Simulation summary

Within HSE06 on r2SCAN geometries, a Ga atom (bonded to 5 O; to 4 O without the defect; 2.10 Å from the defect) at an O vacancy (charge +2; the missing O was bonded to 1 In, 1 Ga and 1 Zn; nearest metals Ga at 2.1 Å, In at 2.5 Å, Zn at 2.5 Å, In at 3.3 Å and Ga at 3.4 Å) in amorphous InGaZnO4 of low density (4.75 g/cm³) (remark: such values missed their lab check; a learned potential made the glass) is found to have a gallium-71 quadrupolar coupling C_Q of -19.6 MHz.
Within r²SCAN, a Ga atom (bonded to 5 O; 3.21 Å from the defect) at interstitial H (charge -1; as a hydroxyl; nearest metals Ga at 2.3 Å, Ga at 2.5 Å, Ga at 2.6 Å, Ga at 2.9 Å and Ga at 3.2 Å) in Ga2O3 in the amorphous state (remark: such values missed their lab check; a learned potential made the glass; metals trap two of the electrons, and in HSE06 such forms are almost never as stable as charge +1; includes a lasting rearrangement of the glass) is found to have a gallium-71 quadrupolar coupling C_Q of 21.2 MHz and an asymmetry parameter η of the electric field gradient tensor of 0.64.
A Ga atom (bonded to 4 O; 3.46 Å from the defect) at interstitial H (charge -1; as a hydroxyl; nearest metals Ga at 2.4 Å, In at 2.4 Å, Zn at 2.6 Å, In at 2.8 Å and In at 3.1 Å) in In-Ga-Zn oxide (amorphous, 10:1:1 metal atomic ratio) was studied in r²SCAN (remark: such values missed their lab check; a learned potential made the glass; metals trap two of the electrons, and in HSE06 such forms are almost never as stable as charge +1; includes a lasting rearrangement of the glass; the sign means little, as η is near 1), where its gallium-71 quadrupolar coupling C_Q equals -16.6 MHz and its asymmetry parameter η of the electric field gradient tensor equals 0.99.
Within r²SCAN, a Ga atom (bonded to 4 O; 3.34 Å from the defect) at interstitial H (charge -1; as a hydroxyl; nearest metals In at 2.7 Å, In at 2.7 Å, Ga at 2.9 Å, In at 3.0 Å and In at 3.0 Å) in a-InGaO (In:Ga = 1:1) (remark: such values missed their lab check; a learned potential made the glass; metals trap two of the electrons, and in HSE06 such forms are almost never as stable as charge +1) is found to have a gallium-71 quadrupolar coupling C_Q of -16.4 MHz and an asymmetry parameter η of the electric field gradient tensor of 0.35.
Within r²SCAN, a Ga atom (neighbours O at 1.85, 1.92, 1.93 and 2.03 Å; H at 1.67 Å; nearest metal Zn at 2.84 Å; 1.67 Å from the defect) at interstitial H (charge -1; as H on metal; nearest metals Ga at 1.7 Å, Zn at 1.7 Å, Ga at 2.5 Å, Zn at 2.7 Å and Ga at 3.0 Å) in In-Ga-Zn oxide (amorphous, 1:2:1 metal atomic ratio) (remark: such values missed their lab check; a learned potential made the glass; usually not the lowest form at this charge; includes a lasting rearrangement of the glass) is found to have a gallium-71 quadrupolar coupling C_Q of -9.1 MHz and an asymmetry parameter η of the electric field gradient tensor of 0.13.
A Ga atom (bonded to 4 O at 1.83 to 1.87 Å) in In-Ga-Zn oxide (amorphous, 2:2:1 metal atomic ratio) (undefected host, quenched structure no. 7) was studied in r²SCAN (remark: such values missed their lab check; a learned potential made the glass), where its gallium-71 quadrupolar coupling C_Q equals -7.8 MHz and its asymmetry parameter η of the electric field gradient tensor equals 0.67.
A Ga atom (bonded to 5 O; 3.79 Å from the defect) at interstitial H (charge -1; as H on metal; nearest metals Ga at 1.5 Å, In at 3.0 Å, In at 3.0 Å, Ga at 3.1 Å and Ga at 3.2 Å) in amorphous In-Ga oxide (In:Ga = 1:2) was studied in r²SCAN (remark: such values missed their lab check; a learned potential made the glass; usually not the lowest form at this charge; the sign means little, as η is near 1), where its gallium-71 quadrupolar coupling C_Q equals 15.3 MHz and its asymmetry parameter η of the electric field gradient tensor equals 0.98.
Within r²SCAN, a Ga atom (bonded to 4 O; 2.67 Å from the defect) at interstitial H (charge +1; as a hydroxyl; nearest metals Zn at 2.3 Å, Ga at 2.4 Å, Ga at 2.7 Å, Zn at 2.9 Å and Zn at 3.1 Å) in amorphous In-Ga-Zn oxide (In:Ga:Zn = 1:1:2) (remark: such values missed their lab check; a learned potential made the glass; includes a lasting rearrangement of the glass) is found to have a gallium-71 quadrupolar coupling C_Q of 16.5 MHz and an asymmetry parameter η of the electric field gradient tensor of 0.33.